Simulation summary

crystal & case & method & remark & electronic reaction energy [eV] & reaction free energy with each gas at 1 bar (200 °C) [eV] & reaction free energy with each gas at 1 bar (300 °C) [eV] & reaction free energy with each gas at 1 bar (400 °C) [eV] \\
\hline
the reaction Ru(EtCp)(dmpd)(g) + 2 CH3OH(g) → Ru(s) + 7 C2H4(g) + 2 CO(g) & dmpd: 2,4-dimethylpentadienyl & rev-vdW-DF2 & this method missed its lab check, putting depositions too far uphill & 5.51 & 0.19 & -0.80 & -1.77 \\
the reaction MoF6(g) + 3 CH3CH(CH3)OH(g) → Mo(s) + 3 CH3C(CH3)O(g) + 6 HF(g) & - & rev-vdW-DF2 & this method missed its lab check, putting depositions too far uphill & 3.64 & -0.39 & -1.15 & -1.92 \\